Computed values

| compound | space group | system | functional | remark | result |
|---|---|---|---|---|---|
| Nb4W5Co | P4/mmm | - | DFT-r2SCAN | - | net magnetization 0.20 Bohr magnetons per atom |
| CCl3F3Si | C2/m | - | DFT (LDA) | - | computed direct band gap 5.942 eV |
| brookite TiO₂ | Pbca | +1.5% uniaxial strain along [100] | PET-MAD-S 1.6+D3(BJ) (machine-learned potential) | - | strain energy 1.397 meV atom⁻¹; longitudinal stress in uniaxial tension (+) or compression (−) 2.837 GPa |
| high-pressure clinoenstatite (MgSiO₃) | C2/c | -1% biaxial strain in the (100) plane | DFT-r2SCAN | doubtful | harmonic average of the effective mass of holes over crystal directions 2.505 m_0 |
| LiTaS₃ | R3c | - | DFT-HSE06 | - | heat of formation -1.04 eV/atom |
| C₆H₆N₂OS₂ | P2₁ | - | HSE06+D3(BJ) | - | computed direct band gap 2.700 eV |
| AuScSe₂ | P3m1 | - | PET-OMAD-S+D3(BJ) (machine-learned potential) | without LO-TO splitting | highest Γ-point phonon frequency 256 cm-1 |
| SnSSe | P2 | - | r2SCAN+D3(BJ) | - | average of the 4 shortest interatomic distances from the Sn site 2.479 Å |
| CO2 | P42/mnm | at 0.5 GPa | GLLB-SC | doubtful | harmonic average of the effective mass of holes over crystal directions 3.233 m_0 |
| YLuLa₂O₆ | P3̄m1 | - | SCAN | - | average volume per atom 16.6 Å3/atom |
| HfWTi₂Si₄ | Pmm2 | - | DFT-PBEsol | - | average volume per atom 15.2 Å3/atom |
| brannerite-type CdV₂O₆ | - | - | GLLB-SC | - | computed bandgap 3.48 eV |